First-principles data

| Compound | Symmetry | System | Functional | Remark | Result |
|---|---|---|---|---|---|
| CdCu2SiS4 | I-42m | (103) face, S-terminated, with Si beneath, from the bulk band edges | HSE06 | - | ionization energy 6.09 eV |
| In4Sn3O12 | P1 | interstitial O, in the growth that favours it most | r2SCAN with HSE06 band edges | - | E_form (EF at midgap) 2.96 eV |
| Sc2SbTe | P4/mmm | (100) face, terminated by a half layer of ScSb, with ScTe beneath | r2SCAN+rVV10 | - | displacement of surface scandium atoms away from the middle of the slab -0.39 Å; displacement of surface antimony atoms away from the middle of the slab 0.10 Å |
| novgorodovaite (Ca2(C2O4)Cl2·2H2O) | - | (110) face, Ca-terminated, with OH beneath | r2SCAN | - | E_surf 0.45 J m⁻² |
| FeSi64 | P-43m | (100) face, terminated by 8 Si, with FeSi8 beneath, from the bulk band edges | r2SCAN | - | ionization energy 4.87 eV |
| CdCu2GeSe2S2 | Fmm2 | (111) face, terminated by a half layer of Cd, with Se beneath, from the bulk band edges | HSE06 | - | ionization energy 5.19 eV |
| AgLaOS | P4/nmm | La vacancy | r2SCAN with HSE06 band edges | The perfect crystal gains by a distortion that a defect or a carrier set off in another calculation, so it is probably unstable at 0 K, and these numbers are for the undistorted form | (0/-) defect level above the top of the valence band 0.02 eV; (0/-) defect level below the bottom of the conduction band 2.35 eV; (-/2-) defect level above the top of the valence band 0.08 eV; (-/2-) defect level below the bottom of the conduction band 2.29 eV; (2-/3-) defect level above the top of the valence band 0.19 eV; (2-/3-) defect level below the bottom of the conduction band 2.19 eV |
| InBiO3 | Pna2_1 | In vacancy, in the growth environment that most promotes this defect | r2SCAN with HSE06 band edges | - | E_form (EF at midgap) 0.59 eV |